DFT results

r2SCAN+rVV10 predicts that trigonal Nb3SBrCl6 in P3m1 has a VB1–VB2 splitting of 0.02 eV.
r2SCAN+rVV10 predicts that orthorhombic indium phosphide (InP5) in Pmc2_1 has a VB1–VB2 splitting of 0.02 eV.
r2SCAN+rVV10 predicts that K6SrCl8 in Fm-3m has a VB1–VB2 splitting of 0.00 eV.
r2SCAN+rVV10 predicts that C26H36N2O2 in P-1 has a VB1–VB2 splitting of 0.12 eV.
r2SCAN+rVV10 gives rhombohedral francium potassium copper arsenide (FrK2Cu3As2) in R-3m a VB1–VB2 splitting of 0.00 eV.
r2SCAN+rVV10 predicts that monoclinic rubidium aluminum sulfide (RbAlS3) in Cc has a VB1–VB2 splitting of 0.26 eV.
DFT-r2SCAN gives trigonal calcium aluminum neptunium oxide (CaAlNpO6) in P-31c a VB1–VB2 splitting of 0.03 eV.
DFT-r2SCAN gives orthorhombic GeO2 in Pbcn a VB1–VB2 splitting of 0.00 eV.
DFT-r2SCAN predicts that tetragonal LiCu2PSe4 in I-42m has a VB1–VB2 splitting of 0.00 eV.
r2SCAN+rVV10 gives monoclinic Ag2InGaTe2Se2 in C2 a VB1–VB2 splitting of 0.02 eV.
DFT-r2SCAN predicts that rhombohedral ZnInPS in R3m has a VB1–VB2 splitting of 0.00 eV.
DFT-r2SCAN predicts that monoclinic calcium bismuth fluoride (CaBiF5) in P2_1/c has a VB1–VB2 splitting of 0.00 eV.
r2SCAN+rVV10 gives monoclinic C7H6F2 in P2_1/c a VB1–VB2 splitting of 0.00 eV.
DFT-r2SCAN predicts that tetragonal rubidium calcium hydride (Rb2CaH4) in I4/mmm has a VB1–VB2 splitting of 0.13 eV.
DFT-r2SCAN gives gamma-BaP2O6 a VB1–VB2 splitting of 0.00 eV.
DFT-r2SCAN predicts that triclinic ZnP4O11 in P-1 has a VB1–VB2 splitting of 0.00 eV.
r2SCAN+rVV10 predicts that vacancy-ordered double perovskite Rb2PdBr6 in Fm-3m has a VB1–VB2 splitting of 0.00 eV.
r2SCAN+rVV10 predicts that LiAgTeCl6 in P-31c has a VB1–VB2 splitting of 0.17 eV.
r2SCAN+rVV10 gives monoclinic C11H18N4S3 in P2_1 a VB1–VB2 splitting of 0.00 eV.
r2SCAN+rVV10 predicts that monoclinic cesium lead sulfide (Cs2Pb2S3) in P2_1/c has a VB1–VB2 splitting of 0.68 eV.
r2SCAN+rVV10 predicts that monoclinic RbIBr4 in C2/c has a VB1–VB2 splitting of 0.09 eV.
DFT-r2SCAN predicts that trigonal Rb3Ho(AsO4)2 in P-3m1 has a VB1–VB2 splitting of 0.00 eV.
DFT-r2SCAN gives trigonal cesium vanadium molybdenum oxide (CsVMoO6) in P3 a VB1–VB2 splitting of 0.13 eV.
DFT-r2SCAN predicts that tetragonal Sr2CeN2Cl2 in I4/mmm has a VB1–VB2 splitting of 0.00 eV.
DFT-r2SCAN predicts that tetragonal rubidium palladium fluoride (Rb2PdF4) in P4/mmm has a VB1–VB2 splitting of 0.51 eV.
DFT-r2SCAN predicts that orthorhombic KSrNb2O6F in Immm has a VB1–VB2 splitting of 0.04 eV.
DFT-r2SCAN predicts that monoclinic Sr2(OH)2IBr in Cm has a VB1–VB2 splitting of 0.27 eV.
r2SCAN+rVV10 predicts that hexagonal barium sulfide (BaS) in P6_3/mmc has a VB1–VB2 splitting of 0.70 eV.
r2SCAN+rVV10 predicts that rhombohedral KLaPo2 in R-3m has a VB1–VB2 splitting of 0.00 eV.
r2SCAN+rVV10 gives monoclinic cesium thorium oxide (Cs4ThO4) in C2/m a VB1–VB2 splitting of 0.28 eV.
r2SCAN+rVV10 predicts that monoclinic AgAlTeS in Cc has a VB1–VB2 splitting of 0.33 eV.
DFT-r2SCAN predicts that orthorhombic Mg2H3F in Cmcm has a VB1–VB2 splitting of 0.11 eV.